{"compound": "Pca2_1 HfO2 (010) slab in vacuum (6 cation layers)", "system": "polarization along c, NH3 adsorbed on both sides, 2 per side per 26 Å² surface cell", "method": "r²SCAN+rVV10", "remark": "not checked against measurements; sensitive to the arrangement of H; the k-mesh can miss a band edge", "ionisation energy (mean of both faces) [eV]": 4.84}
{"compound": "Pca2_1 ZrO2 (100) slab in vacuum (8 cation layers)", "system": "polar direction c, at the film's own equilibrium in-plane lattice, areas of the bulk-truncated cell, no surface passivation", "method": "HSE06 on r²SCAN+rVV10 geometries", "remark": "not checked against measurements; the film left that phase as it relaxed, and what it became depends on the search; the k-mesh can miss a band edge", "ionisation energy (mean of both faces) [eV]": 9.02, "electron affinity (mean of both faces) [eV]": 3.52, "computed band gap (counting any surface states) [eV]": 5.50}
{"compound": "vacuum-separated Hf0.5Zr0.5O2 (101) slab containing 3 cation planes and constructed from the tetragonal structure (space group P42/nmc)", "system": "hkl relative to a 3.6 Å × 3.6 Å × 5.2 Å cell, alternating Hf and Zr cation planes, each surface covered with 4 H2O per 45 Å² cell", "method": "HSE06 on r²SCAN+rVV10 geometries", "remark": "not checked against measurements; it may have no barrier to the lower form; sensitive to the arrangement of H; only metastable; the k-mesh can miss a band edge", "ionisation energy (face with the higher vacuum level) [eV]": 6.62, "ionisation energy (face with the lower vacuum level) [eV]": 6.58, "electron affinity (face with the higher vacuum level) [eV]": 1.05, "electron affinity (face with the lower vacuum level) [eV]": 1.01, "computed band gap (counting any surface states) [eV]": 5.57}